crystal & system & method & remark & result \\
\hline
F-doped monolayer MoS2, F substituting for S at 11.5 nm⁻² & reaction S(surface) + HF(g) + 1/2 H2(g) → F(surface) + H2S(g), 1.40 nm² slab cell & RPBE//r2SCAN+rVV10 & not checked against measurements & mean energy of reaction for building up this coverage from zero 1.36 eV; incremental reaction energy, averaged from 8.6 per nm² up to this coverage 1.38 eV \\
Cl/Si(100), coverage 13.5 Cl nm⁻², adsorbed on the clean p(2×2) buckled-dimer reconstruction & reaction 1/2 Cl2(g) → Cl(surface), 1.18 nm² slab cell & rev-vdW-DF2//r2SCAN+rVV10 & r2SCAN+rVV10 missed its lab check on metals; a rebuilt layer, which a real surface needn't reach & mean energy of reaction for building up this coverage from zero -2.03 eV; incremental reaction energy, averaged from 10.2 per nm² up to this coverage -1.58 eV \\
Cl-substituted rutile TiO2(110) (initially bare, 3.5 O/nm² replaced, 2 Cl per O) & reaction O(surface) + 2 HCl(g) → 2 Cl(surface) + H2O(g), 1.15 nm² slab cell & r2SCAN+rVV10 & not checked against measurements; sensitive to the slab's thickness & mean energy of reaction for building up this coverage from zero -0.97 eV; incremental reaction energy, averaged from 2.6 per nm² up to this coverage -0.55 eV \\
Al(100) slab, initially bare, with O surface coverage of 9.4 atoms per square nanometre & reaction 1/2 O2(g) → O(surface), 1.27 nm² slab cell & RPBE//r2SCAN+rVV10 & r2SCAN+rVV10 missed its lab check; a rebuilt layer, which a real surface needn't reach & mean energy of reaction for building up this coverage from zero -4.23 eV; incremental reaction energy, averaged from 6.3 per nm² up to this coverage -4.35 eV \\
4H-SiC(0001), with one OH on each top Si atom, after replacing 3.1 OH per nm² by Cl & reaction OH(surface) + 1/2 Cl2(g) → Cl(surface) + 1/2 O2(g) + 1/2 H2(g), 0.98 nm² cell & RPBE//r2SCAN+rVV10 & r2SCAN+rVV10 missed its lab check on metals; on the hexagonally stacked one of this polytype's two terraces; the starting surface has a lower form & mean energy of reaction for building up this coverage from zero 1.97 eV \\
InP(110) + 2.7 F/nm² (adsorbed on the bare surface) & reaction F(g) → F(surface), 1.47 nm² slab cell & r2SCAN+rVV10 & this method missed its lab check on metals; a rebuilt layer, which a real surface needn't reach & mean energy of reaction for building up this coverage from zero -4.32 eV \\
hydroxylated MgO(111) with 6.6 of its 13.1 bridging OH groups per nm² replaced by Cl & reaction OH(surface) + 1/2 Cl2(g) → Cl(surface) + 1/2 O2(g) + 1/2 H2(g), 0.92 nm² slab cell & RPBE//r2SCAN+rVV10 & not checked against measurements & mean energy of reaction for building up this coverage from zero 1.74 eV \\
alpha-Al2O3 (0001) bearing 15.3 bridging OH per nm², with 5.1 OH per nm² replaced by Br & reaction OH(surface) + 1/2 Br2(g) → Br(surface) + 1/2 O2(g) + 1/2 H2(g), 1.37 nm² slab cell & HSE06//r2SCAN+rVV10 & not checked against measurements; a rebuilt layer, which a real surface needn't reach & mean energy of reaction for building up this coverage from zero 2.43 eV \\